DFT results

Calculations on NaW3O9 in #191 with PET-OMat-S (machine-learned potential) yield an average volume per atom of 14.5 Å³/atom. Calculations on Ba4Nb2O9 in #176 ((0001) plane strained biaxially by +1.6%) with PET-MAD-S 1.6 (machine-learned potential) yield an E_strain of 4.006 meV atom⁻¹ and an average in-plane stress (tensile positive) of 2.216 GPa. Calculations on scandium orthoaluminate (ScAlO3) in #155 with SevenNet-l3i5 (machine-learned potential) yield a minimum optical phonon frequency ω_min at the Γ point (imaginary modes negative) of 196.8 1/cm. Calculations on orthorhombic bismuth fluoride with DFT (PBEsol) (remark: doubtful) yield a distance from bismuth to the closest atom in its first coordination shell of 2.370 Å and a longest Bi bond length in the first coordination shell of 2.489 Å. With BLYP, we obtain for elpasolite Cs2LiLaI6 (remark: doubtful) an orientationally averaged effective hole mass (harmonic average) of 1.204 m0. With DFT (PBEsol), we obtain for 10H-zinc(II) sulfide in #186 an orientationally averaged effective hole mass (harmonic average) of 0.388 m0. When ZnS (phase not stated) is measured, the hole mass is 0.57 m_e (average weighted mass). Calculations on CaPbSn2O6 in #25 with r2SCAN meta-GGA yield an effective mass of electrons of 0.28 m0. Calculations on Ni3Fe in I4/mmm with DFT (PBE) (remark: doubtful: it includes the strain energy of another functional's geometry) yield an energy per atom referenced to the R-3m structure of -63.39 meV atom⁻¹.